{"compound": "NaCo5S8", "space_group": "C2/m", "method": "r2SCAN", "energy separation ΔE to the next valence band [eV]": 0.14}
{"compound": "Na5VO4F2", "space_group": "Amm2, no. 38", "method": "r2SCAN", "energy separation ΔE to the next valence band [eV]": 0.09}
{"compound": "Ca3AsP2", "space_group": "P-62m, no. 189", "method": "r2SCAN+rVV10", "energy separation ΔE to the next valence band [eV]": 0.00}
{"compound": "C7H5FO3", "space_group": "P21/c, no. 14", "method": "r2SCAN+rVV10", "energy separation ΔE to the next valence band [eV]": 0.00}
{"compound": "Rb2LiGa3F12", "space_group": "R-3m", "method": "r2SCAN", "energy separation ΔE to the next valence band [eV]": 0.00}
{"compound": "cesium sodium lutetium iodide Cs2NaLuI6", "space_group": "Fm-3m, no. 225", "method": "r2SCAN+rVV10", "energy separation ΔE to the next valence band [eV]": 0.00}
{"compound": "BaBePH", "space_group": "P3m1, no. 156", "method": "r2SCAN", "energy separation ΔE to the next valence band [eV]": 0.20}
{"compound": "francium protactinium sulfide FrPaS3", "space_group": "Pm-3m, no. 221", "method": "r2SCAN+rVV10", "energy separation ΔE to the next valence band [eV]": 0.00}
{"compound": "HoTmO2(CN2)", "space_group": "P3m1, no. 156", "method": "r2SCAN", "energy separation ΔE to the next valence band [eV]": 0.00}
{"compound": "KLiTl2Cl8", "space_group": "I-4", "method": "r2SCAN+rVV10", "energy separation ΔE to the next valence band [eV]": 0.00}
{"compound": "C12H12Ho2N2O16", "space_group": "P-1, no. 2", "method": "r2SCAN+rVV10", "energy separation ΔE to the next valence band [eV]": 0.07}
{"compound": "CeOI2", "space_group": "R3m, no. 160", "method": "r2SCAN+rVV10", "energy separation ΔE to the next valence band [eV]": 0.00}
{"compound": "C22H20Br2N4O6S2", "space_group": "P-1, no. 2", "method": "r2SCAN+rVV10", "energy separation ΔE to the next valence band [eV]": 0.49}
{"compound": "barium yttrium oxide Ba2Y2O5", "space_group": "P4/mmm, no. 123", "method": "r2SCAN", "energy separation ΔE to the next valence band [eV]": 0.05}
{"compound": "potassium yttrium zirconium sulfide K3Y3ZrS8", "space_group": "R-3m, no. 166", "method": "r2SCAN+rVV10", "energy separation ΔE to the next valence band [eV]": 0.00}
{"compound": "CsIn5S8", "space_group": "C2/m", "method": "r2SCAN", "energy separation ΔE to the next valence band [eV]": 0.03}
{"compound": "PbScO(AsO4)", "space_group": "C2/c, no. 15", "method": "r2SCAN", "energy separation ΔE to the next valence band [eV]": 0.33}
{"compound": "(H3O)Br·2H2O", "space_group": "P1", "method": "r2SCAN+rVV10", "energy separation ΔE to the next valence band [eV]": 0.16}
{"compound": "AgPtO2", "space_group": "C2/m", "method": "r2SCAN", "energy separation ΔE to the next valence band [eV]": 0.77}
{"compound": "LiIO2F2", "space_group": "Cmcm, no. 63", "method": "r2SCAN", "energy separation ΔE to the next valence band [eV]": 0.00}
{"compound": "Sr2Ca2BiSbO", "space_group": "I4mm, no. 107", "method": "r2SCAN+rVV10", "energy separation ΔE to the next valence band [eV]": 0.00}
{"compound": "Na2SrAsH", "space_group": "P4/mmm, no. 123", "method": "r2SCAN", "energy separation ΔE to the next valence band [eV]": 0.00}
{"compound": "Li2ZnI4", "space_group": "Pnma", "method": "r2SCAN+rVV10", "energy separation ΔE to the next valence band [eV]": 0.00}
{"compound": "sodium uranium hafnium nitride Na2UHfN4", "space_group": "P2/m, no. 10", "method": "r2SCAN", "energy separation ΔE to the next valence band [eV]": 0.54}